Calculated properties

## Hf3Zr3PtSb2 [P-62m], +1% biaxial strain in the (0001) plane
PET-OMat-S (machine-learned potential) results
strain-induced change in total energy: 1.455 meV/atom
average in-plane stress (σxx + σyy)/2 (tensile > 0): 1.164 GPa

## ordered Mg0.125Zn0.875O [Cm, #8], ε_biax = +1.6% in the (100) plane
PET-OMAD-S+D3(BJ) (machine-learned potential) results
strain-induced change in total energy: 2.905 meV/atom
average in-plane stress (σxx + σyy)/2 (tensile > 0): 2.534 GPa